Simulation summary

LaRh2B2N (space group I4/mmm), neutral La vacancy, 30-atom cell, from the pure elements by HSE06 (remark: doubtful: it includes the strain energy of another functional's geometry) → energy of formation 4.94 eV
monoclinic HgSSn(010) surface (space group P21/m), d_slab = 6.0 Å by PBEsol+D3(BJ) (remark: doubtful) → ionization potential 4.93 eV
tetragonal BGa2Ru2Y (space group P4/mmm), neutral gallium vacancy defect (Vac_Ga), supercell size: 24 atoms, reference: pure elements by OFR2 (remark: doubtful: it includes the strain energy of another functional's geometry) → energy of formation 2.51 eV
cubic manganese aluminum (space group Pm-3m), arsenic replacing aluminum (As_Al), 1/16 substitution by PBEsol → DOS near EF (about ±0.4 eV) 0.969 states/eV per atom, near-EF spin polarization -76.46 %, maximum local spin moment 1.706 Bohr magnetons